Al2(CN2)3 (space group R-3c) by r²SCAN+rVV10 => net magnetic moment μ 0.00 μB/atom
MgPdCu (space group Ama2, no. 40) by r2SCAN => net magnetic moment μ 0.00 μB/atom
HfAlB4 (space group Pbam) by r2SCAN => net magnetic moment μ 0.00 μB/atom
NiRuCl₆ (space group R3, no. 146) by r²SCAN+U+rVV10 => net magnetic moment μ 0.00 μB/atom
NaV₃O₅ (space group Cmcm, no. 63) by r2SCAN => net magnetic moment μ 0.00 μB/atom
MgBe2(CN2)3 (space group P-3c1) by r2SCAN => net magnetic moment μ 0.00 μB/atom
Ga₂SnVO₄ (space group P1, no. 1) by r²SCAN+U+rVV10 => net magnetic moment μ 0.00 μB/atom
Ti₂Zn₃Sn (space group Cmcm, no. 63) by r2SCAN => net magnetic moment μ 0.00 μB/atom
SrY₃HfN₅ (space group C2/c, no. 15) by r2SCAN => net magnetic moment μ 0.00 μB/atom
TiTa2O7 (space group Imma) by r²SCAN+rVV10 => net magnetic moment μ 0.00 μB/atom
Ag₂NbO₃ (space group P1̄, no. 2) by r2SCAN => net magnetic moment μ 0.00 μB/atom
BaHfSnTe₅ (space group Pmc2₁, no. 26) by r2SCAN => net magnetic moment μ 0.00 μB/atom
Cu₂Se (space group P42₁2, no. 90) by r²SCAN+rVV10 => net magnetic moment μ 0.00 μB/atom
K₂CoO₃ (space group Cmce, no. 64) by HSE06 => net magnetic moment μ 0.00 μB/atom
CaYNiF₇ (space group Pnma, no. 62) by r²SCAN+U (remark: the magnetic order is undecided) => net magnetic moment μ 0.00 μB/atom
Sc₂TiO₅ (space group Pnma, no. 62) by r2SCAN => net magnetic moment μ 0.00 μB/atom
Cu2TiO3(SeO3) (space group Pbcm) by r²SCAN+rVV10 => net magnetic moment μ 0.00 μB/atom
Ti₂W₈Mn₅ (space group P4₂/mnm, no. 136) by r2SCAN (remark: the magnetic order is undecided) => net magnetic moment μ 0.14 μB/atom
ZrC₂N₄ (space group Pca2₁, no. 29) by r²SCAN+rVV10 => net magnetic moment μ 0.00 μB/atom
Mg₂Ga₂O₅ (space group Pbam, no. 55) by r2SCAN => net magnetic moment μ 0.00 μB/atom
CuSeS3 (space group C2) by r²SCAN+rVV10 => net magnetic moment μ 0.00 μB/atom
FeCo₂Be₂Si (space group P3̄m1, no. 164) by r2SCAN (remark: the magnetic order is undecided) => net magnetic moment μ 0.19 μB/atom
Ca₃Ru (space group C2/m, no. 12) by r2SCAN => net magnetic moment μ 0.00 μB/atom
FePdAl2 (space group P4/mmm) by r2SCAN => net magnetic moment μ 0.00 μB/atom
La2Fe4Ge3Si (space group Amm2) by r2SCAN => net magnetic moment μ 1.08 μB/atom
HfTa₂W₄ (space group P1, no. 1) by r2SCAN => net magnetic moment μ 0.00 μB/atom
MnCo₂Ir (space group I4̄m2, no. 119) by r2SCAN (remark: the magnetic order is undecided) => net magnetic moment μ 0.12 μB/atom
NbVN₂ (space group P6₃/mmc, no. 194) by r2SCAN (remark: the magnetic order is undecided) => net magnetic moment μ 0.00 μB/atom
In₂S₃ (space group R3m, no. 160) by r²SCAN+rVV10 => net magnetic moment μ 0.00 μB/atom
In₅BiSe (space group P1, no. 1) by r²SCAN+rVV10 => net magnetic moment μ 0.00 μB/atom
SF₂ (space group P4₂/mnm, no. 136) by r²SCAN+rVV10 => net magnetic moment μ 0.00 μB/atom
ScTiMn₂Ge₂ (space group P6̄2m, no. 189) by r2SCAN => net magnetic moment μ 1.00 μB/atom